We ran r²SCAN+rVV10 on the reaction Ru(EtCp)2 → Ru(EtCp)* + EtCp* (Ru(EtCp)2 = bis(ethylcyclopentadienyl)ruthenium) on hydroxylated hexagonal La2O3(0001), with 10.0 OH per nm² (1.20 nm² cell) (remark: crowded by its periodic images; the saddle covers only part of the step; the slab has a lower form; the surface has many forms, and lower ones may exist) and found that its d_TS(Ru–O) of the bond formed in the reaction is 2.27 Å, its d_TS(C–La) of the bond formed in the reaction is 3.62 Å, its Ru-C interatomic distance at the TS geometry (min. of 5 bonds broken in the reaction) is 2.19 Å, its longest of the 5 scissile Ru–C bond lengths in the TS geometry is 3.48 Å and its minimum possible magnitude of the transition state's imaginary frequency is 54 1/cm.

When the reaction O-[C6H11]* + MoO2Cl2 → O-MoOCl2(O[C6H11])* at a full inhibitor layer of 3-hexyne (bound by hexyne + H* → C6H11*; 2.7 per nm²), less one molecule per cell, on amorphous WO3 with 4.1 × 10¹⁴ OH/cm² (model of W native oxide) (cell footprint 1.46 nm²) is calculated with rev-vdW-DF2//r²SCAN+rVV10 (remark: not checked against measurements; one patch of a glass that a learned potential made), the transition-state energy relative to the separated reactants is 1.60 eV, the ΔE‡ (from the adsorbed state) is 2.05 eV and the reaction energy from the separated reactants to the adsorbed products is -0.14 eV.